clean W(110) surface, dicarbonyl(methylcyclopentadienyl)(nitrosyl)molybdenum adsorbed on a full inhibitor layer of acetylacetone (enol) (bound by Hacac → C5H7O2* + ½ H2; 2.7 per nm²), 1.48 nm² supercell by r2SCAN+rVV10 (remark: not checked against measurements) -> molecular ΔE_ads (negative for binding) -0.62 eV
clean Ru(0001) surface, HfI4 adsorbed on a full inhibitor layer of pyridine (bound by pyridine → pyridine*; 2.5 per nm²), 1.57 nm² supercell by optB88-vdW//r2SCAN+rVV10 (remark: not checked against measurements) -> molecular ΔE_ads (negative for binding) -0.77 eV
amorphous SiO2 with 4.1 OH per nm², tris(acetylacetonato)ruthenium adsorbed on a full inhibitor layer of bis(dimethylamino)dimethylsilane (bound by SiMe2(NMe2)2 + H* → SiC4H12N* + C2H7N; 2.1 per nm²), 1.45 nm² cell by optB88-vdW//r2SCAN+rVV10 (remark: not checked against measurements; crowded by its periodic images; one patch of a glass that a learned potential made; the slab has a lower form) -> molecular ΔE_ads (negative for binding) -1.21 eV
amorphous Si₃N₄ with 4.3×10¹⁴ cm⁻² NH₂ and 4.3×10¹⁴ cm⁻² NH, HfCl4 adsorbed on a full inhibitor layer of benzotriazole (bound by benzotriazole + NH2* → C6H4N3* + NH3; 3.4 per nm²), 1.16 nm² supercell by rev-vdW-DF2//r2SCAN+rVV10 (remark: not checked against measurements; one patch of a glass that a learned potential made; the slab has a lower form) -> molecular ΔE_ads (negative for binding) -0.51 eV
non-crystalline Al₂O₃ with 7.2 surface OH groups per square nanometer, bis(ethylcyclopentadienyl)ruthenium adsorbed on a full inhibitor layer of acetic acid (bound by AcOH + OH* → C2H3O2* + H2O; 5.4 per nm²), less one molecule per cell,, 1.11 nm² supercell by r2SCAN+rVV10 (remark: not checked against measurements; includes a rearrangement of the surface; one patch of a glass that a learned potential made; the reference layer relaxed to a lower form; the slab has a lower form) -> molecular ΔE_ads (negative for binding) -0.85 eV
non-crystalline HfO₂ with 6.7 surface OH groups per square nanometer, tetrakis(tert-butoxo)hafnium adsorbed on a full inhibitor layer of aniline (bound by aniline + OH* → C6H6N* + H2O; 4.2 per nm²), 1.19 nm² supercell by r2SCAN+rVV10 (remark: not checked against measurements; crowded by its periodic images; one patch of a glass that a learned potential made) -> molecular ΔE_ads (negative for binding) -1.03 eV
bare Mo(110), bis(tert-butylimido)bis(dimethylamido)molybdenum adsorbed on a full inhibitor layer of pyridine (bound by pyridine → C5H4N* + ½ H2; 4.6 per nm²), less one molecule per cell,, 1.54 nm² cell by rev-vdW-DF2//r2SCAN+rVV10 (remark: not checked against measurements; its electronic state is in doubt) -> molecular ΔE_ads (negative for binding) -0.79 eV
clean TiN(100), MoCl5 adsorbed on a full inhibitor layer of benzenethiol (bound by PhSH → C6H5S* + ½ H2; 2.8 per nm²), less one molecule per cell,, 1.78 nm² supercell by optB88-vdW//r2SCAN+rVV10 (remark: not checked against measurements; the inhibitors move aside, over an unknown barrier) -> molecular ΔE_ads (negative for binding) -4.98 eV